At the AM05 level, RuPdSi (P4/nmm) shows a density of states within about 0.2 eV of the Fermi level of 0.979 states/eV per atom.
According to HSE06 hybrid DFT, Hf<sub>3</sub>TaBi<sub>2</sub>As<sub>2</sub> (P3m1) (using the Hf<sub>3</sub>ZrBi<sub>2</sub>As<sub>2</sub> cell parameters) has a density of states within about 0.2 eV of the Fermi level of 0.298 states/eV per atom.
At the DFT (PBEsol) level, PdNi2Si4 (R-3m) shows a formation energy of -0.5 eV per atom.
At the HSE12s level, PdCo2PtSn2 (P3m1) (on the lattice of PdCo2PtGe2) shows a calculated band gap of 0.0 eV.
According to DFT (PBEsol), Co<sub>2</sub>CuAl<sub>4</sub> (R-3m) (using the Ir<sub>2</sub>CuAl<sub>4</sub> cell parameters) has a density of states within about 0.2 eV of the Fermi level of 0.424 states/eV per atom.
At the PET-OMat-S (machine-learned potential) level, PdAuAg<sub>2</sub>Sn<sub>6</sub> (P2) (uniaxial strain ε = +1.6% along [100]) (remark: doubtful: it relaxed to a cell whose proportions differ from the given one's by over 8%) shows a volume of 24 Å³ per atom.
At the SevenNet-0 (machine-learned potential) level, BaZn<sub>3</sub>Si (P4/nmm) (remark: doubtful: it relaxed to a cell whose proportions differ from the given one's by over 8%; without LO-TO splitting) shows a highest zone-center phonon frequency of 203 cm⁻¹.
At the r²SCAN+D3(BJ) level, HfZrNb2N4 (P3m1) shows a density of states within about 0.2 eV of the Fermi level of 0.294 states/eV per atom.
According to PBE0-1/3, Hg<sub>2</sub>MgZn<sub>3</sub>S<sub>6</sub> (Pm) has a calculated band gap of 3.1 eV.
At the vdW-DF2 level, C8H2Cl4O4 (C2/m) (remark: doubtful) shows a mean electron effective mass of 2.39 electron masses.
According to LAK, KLaHf<sub>2</sub>O<sub>6</sub> (Amm2) (initial symmetry: Cm (No. 8)) (remark: doubtful: it includes the strain energy of another functional's geometry) has a formation energy of -3.7 eV per atom.
According to DFT-LDA, TiAgCo<sub>2</sub> (P4/mmm) has a density of states within about 0.2 eV of the Fermi level of 0.825 states/eV per atom, a mean Fermi velocity of 2.018 10⁵ m/s, a spin polarisation near the Fermi level of -78.30 % and a largest spin moment on one atom of 0.554 μB.